{"formula": "Ta2O5 (tantalum pentoxide)", "sg": "Cm", "case": "conduction electrons", "xc": "HSE06 + spin-orbit coupling", "thermoelectric power at 900 K and a carrier density of 1e+18 cm⁻³ [μV K⁻¹]": -764, "thermoelectric power at 900 K and a carrier density of 1e+19 cm⁻³ [μV K⁻¹]": -566, "thermoelectric power at 900 K and a carrier density of 1e+20 cm⁻³ [μV K⁻¹]": -367, "thermoelectric power at 900 K and a carrier density of 1e+21 cm⁻³ [μV K⁻¹]": -169}
{"formula": "monoclinic strontium orthosilicate", "case": "conduction electrons", "xc": "HSE06 + spin-orbit coupling", "thermoelectric power at 900 K and a carrier density of 1e+18 cm⁻³ [μV K⁻¹]": -528, "thermoelectric power at 900 K and a carrier density of 1e+19 cm⁻³ [μV K⁻¹]": -331, "thermoelectric power at 900 K and a carrier density of 1e+20 cm⁻³ [μV K⁻¹]": -151}
{"formula": "Ag6 Se1 Te2", "sg": "C2/m", "case": "conduction electrons", "xc": "HSE06 + spin-orbit coupling", "thermoelectric power at 900 K and a carrier density of 1e+18 cm⁻³ [μV K⁻¹]": -54, "thermoelectric power at 900 K and a carrier density of 1e+19 cm⁻³ [μV K⁻¹]": -90, "thermoelectric power at 900 K and a carrier density of 1e+20 cm⁻³ [μV K⁻¹]": -78}
{"formula": "CsAlF4·2H2O", "sg": "C2/c", "case": "holes in the valence band", "xc": "r2SCAN + spin-orbit coupling", "remark": "The holes are so heavy that they may hop rather than move in bands, which the calculation assumes", "thermoelectric power at 900 K and a carrier density of 1e+18 cm⁻³ [μV K⁻¹]": 862, "thermoelectric power at 900 K and a carrier density of 1e+19 cm⁻³ [μV K⁻¹]": 664, "thermoelectric power at 900 K and a carrier density of 1e+20 cm⁻³ [μV K⁻¹]": 465, "thermoelectric power at 900 K and a carrier density of 1e+21 cm⁻³ [μV K⁻¹]": 268}